Calculated properties

Calculations on the (P_N + Ca_Ga) complex in gallium nitride (GaN) (charge 0, spin 1/2, about C3v symmetry, nucleus: P with 3 Ga at 2.23 Å and 1 Ca at 2.61 Å, part of the defect and with the most spin) with HSE (remark: the isotropic part lacks core polarization) yield an isotropic ³¹P hyperfine coupling a of 102 MHz and an axial ³¹P hyperfine coupling b (A∥ = a + 2b) of 244 MHz.
Calculations on W on Ga's site in zinc-blende GaP (F-43m) (charge +1, spin 1, about Td symmetry, nucleus: P with 4 Ga at 2.35 to 2.37 Å, 5.94 Å from the atom with the most spin, mean of 12 alike) with HSE (remark: the isotropic part lacks core polarization) yield an isotropic ³¹P hyperfine coupling a of 3.54 MHz and an axial ³¹P hyperfine coupling b (A∥ = a + 2b) of 0.68 MHz.
With PBEsol on HSE06 geometries, we obtain for the (V_In + P_In) complex in indium phosphide (InP) (charge 0, spin 1/2, about Cs symmetry, nucleus: P with 3 In at 2.51 to 2.53 Å, 3.92 Å from the atom with the most spin, mean of 2 alike) (remark: a lower, rearranged state exists; the isotropic part lacks core polarization; in a test radical the isotropic part was over 25% off the all-electron value) an isotropic ³¹P hyperfine coupling a of 87.0 MHz and an axial ³¹P hyperfine coupling b (A∥ = a + 2b) of 11.3 MHz.